At the PBEsol level, Cd2MgTe3 (P3m1, #156) (+2.4% strain along [11-20], no Poisson relaxation) shows a directionally averaged hole effective mass (harmonic mean) of 0.229 m_e, an E_strained − E_unstrained of 3.335 meV atom⁻¹ and an axial stress under uniaxial loading (tensile positive) of 1.414 GPa. At the PBE level, Zn4Cd3MgO8 (P3m1, #156) (remark: doubtful: the gap is so narrow that the bands may be crossed or inverted) shows a calculated Eg of 0.03 eV. At the PBEsol level, Sr2MgTeO6 (P4/mmm, #123) (ordered, space group P4/mmm, 67% unlike pairs) shows a relative energy E_rel (reference: Fm-3m ordering) of 130.5 meV atom⁻¹. At the PBE level, Si6Ge5Sn (Cm, #8) shows a cell volume per atom of 23.0 A^3/atom. According to PBE, cubic TaBiBa2O6 (Fm-3m, #225) (-1% uniaxial strain parallel to [001]) has a density of 7.775 g/cm3, a mean NN distance of 2.242 Å, a shortest O nearest-neighbour distance of 1.989 Å, a maximum distance from O to its first-shell neighbors of 2.006 Å and a mean lateral strain ε_lat of 0.212 %. At the PET-OMAD-S (machine-learned potential) level, NbHfPb2O6 (P4/mmm, #123) (-1.2% isotropic strain within the (110) plane) shows an E_strained − E_unstrained of 4.536 meV atom⁻¹ and an average of the two in-plane principal stresses (tension taken as positive) of -4.585 GPa. According to PBEsol, Ba2SrTi3O9 (P4mm) (+2.4% biaxial strain in the (001) plane) has a strain perpendicular to the (001) plane of -2.392 %. According to rev-vdW-DF2, 1T-platinum ditelluride (remark: doubtful) has an average electron speed at the Fermi level of 5.069 10⁵ m/s.